{"formula": "IrSbS", "sg": "#29", "xc": "r2SCAN+rVV10", "G-modulus [GPa]": 100, "tensile modulus [GPa]": 248}
{"formula": "PbIn2Te2Se2", "sg": "Cccm", "case": "(010) surface", "xc": "r2SCAN+rVV10", "surface formation energy [J/m2]": 0.31}
{"formula": "GdAsO4", "sg": "#141", "xc": "DFT-HSE06", "theoretical Eg^dir [eV]": 6.12, "volumetric mass density [g/cm3]": 6.03, "energy relative to competing phases [meV/atom]": -201}
{"formula": "Ti8O13", "sg": "#2", "xc": "r2SCAN+U+rVV10", "cell volume per atom [A^3/atom]": 10.9}
{"formula": "Zr2Si", "sg": "#140", "case": "(312)-oriented surface", "xc": "DFT-r2SCAN", "workfunction [eV]": 3.69}
{"formula": "MgIn2GeN4", "sg": "Pmn21", "xc": "the Wannier-Mott model (on r2SCAN's masses and permittivity)", "remark": "by the Wannier-Mott model", "lowest singlet exciton binding energy based on G0W0 quasiparticle energies [eV]": 0.046}
{"formula": "GeS2", "sg": "#137", "xc": "r2SCAN+rVV10", "phononic thermal conductivity κph parallel to the crystallographic a axis at 300 K from the BTE at the r2SCAN level [W/m-K]": 37.86, "lattice thermal conductivity along the b axis at 300 K (BTE, r2SCAN) [W/m-K]": 37.86, "lattice thermal conductivity along the c axis at 300 K (BTE, r2SCAN) [W/m-K]": 1.28, "cutoff MFP giving half of the total lattice thermal conductivity at 300 K by the BTE with the r2SCAN meta-GGA [nm]": 53.9, "isotope-pure κph at T = 300 K, averaged over directions (BTE, r2SCAN) [W/m-K]": 27.14, "four-phonon contribution to the total scattering rate of heat-carrying phonons at 300 K (BTE, r2SCAN) [%]": 8.6}
{"formula": "Sr2SbCl", "sg": "I41/amd", "case": "(100) surface", "xc": "DFT-r2SCAN", "surface formation energy [J/m2]": 0.37}